[DFT-HSE06] V4WRu(101) slab [#123], film 11.3 angstroms in thickness: density of states within about 0.2 eV of the Fermi level = 0.503 states/eV per atom
[r2SCAN+rVV10] FeCuO3(0001) slab [#148], film 18.2 angstroms in thickness (remark: not the ground state): magnetic moment = 0.60 μB/atom
[MACE-MPA-0 (machine-learned potential)] Sc4InGeC2 [#187] (remark: without LO-TO splitting): highest zone-center phonon = 456 cm-1
[HISS] YZnPS, sheet: ionization potential = 7.13 eV
[DFT-r2SCAN] SrLiSn [#187]: volume = 28.5 Å³/atom
[r2SCAN+rVV10] Rh7Co2 [P-31m], neutral Co vacancy, 27-atom cell, Rh-rich (remark: not the ground state; doubtful: it includes the strain energy of another functional's geometry): formation energy = 2.18 eV
[DFT-r2SCAN] HfV3 [Fm-3m]: density of states within about 0.4 eV of the Fermi level = 1.636 states/eV per atom, shear modulus (Hill average) = 14.43 GPa, Young's modulus (Hill average) = 42.00 GPa, Poisson's ratio (Hill average) = 0.456, longitudinal speed of sound in a polycrystal = 4.442 km/s
[rev-vdW-DF2] Pb2Bi2S5 [#164], sheet, layer count 2: cleavage energy = 0.29 J/m2
[DFT-HSE06] thallium hexafluoroarsenate (TlAsF6) [#148], (11-20) face, film 7.6 angstroms in thickness: computed smallest direct gap = 6.875 eV
[PET-MAD-S 1.6 (machine-learned potential)] NbMo2ReS8 [Pmm2], N substituting for S (next to 1 Mo and 2 Nb), 1 in 16 (remark: doubtful: it includes the strain energy of another functional's geometry): substitution energy = 1.32 eV
[DFT-r2SCAN] Cu3Nb2O8 [#2] (remark: not the ground state): formation energy = -1.88 eV/atom
[DFT (LDA)] magnesium diboride (MgB2), (10-11) film, ca. 11 Å thick, outermost magnesium exchanged for gold: work function = 4.94 eV